Calculated properties

Formula & System & Theory & Remark & Core-level Zr 3d5/2 binding-energy shift (relative to the substrate's own line) [eV] \\
\hline
hydroxylated m-ZrO$_{2}$($\bar{1}$11) at a bridging OH coverage of 4.5 nm⁻² & surface Zr atom (bonded to 6 O, and to Cl of the adsorbate; 1.6 Å below the adsorbate-free surface's top heavy atom) beside reacted Cl2 (split into Cl (on Zr) and ClHO (with OH from the slab, on Zr)), areal coverage of 0.75 per square nanometer & HSE06 ΔSCF on r2SCAN+rVV10 geometries & its lab check passed, but had no case like this; other products may be lower; less sure for a transition metal in a compound & -0.30 \\